DFT results

formula & space group & theory & remark & enthalpy of formation [eV atom⁻¹] \\
\hline
C5H13Cl3N2Mg & P21, #4 & rVV10 & - & -0.51 \\
Ti5Co3 & P4/mmm, #123 & PBEsol & - & -0.34 \\
YBiTe & P4/nmm, #129 & PBEsol & - & -1.06 \\
Hf2ZrMoN2 & Amm2 & r2SCAN & - & -1.09 \\
Y4Sb3Bi & P2/c, #13 & PBEsol & - & -1.14 \\
Zr3CrAl2C2 & P3m1, #156 & rSCAN & doubtful: it includes the strain energy of another functional's geometry & -0.56 \\
Pd2AuTl & P42/mmc & r2SCAN & - & -0.16 \\
SbAlPAs & R3m, #160 & rev-vdW-DF2 & - & 0.08 \\
Ag4TiTe4 & I-42m, #121 & PET-OMat-S (machine-learned potential) & - & -0.29 \\
SrZn5Se6 & C2/m, #12 & PBEsol & - & -0.65 \\
BaCuZn2 & Cmcm, #63 & LDA & doubtful: it includes the strain energy of another functional's geometry & -0.06 \\
FeIrSe3 & Cmc21, #36 & SevenNet-l3i5 (machine-learned potential) & - & -0.20 \\
Nb3Co8Zn & P3m1, #156 & PBEsol & - & -0.18 \\
HfPt2SSe5 & P3m1, #156 & LDA & doubtful: it includes the strain energy of another functional's geometry & -0.71 \\
In2AlPAs2 & P3m1, #156 & r2SCAN & - & -0.44 \\
SnGa2GeP4 & Fmm2 & rMS-RPBEl & - & -0.04 \\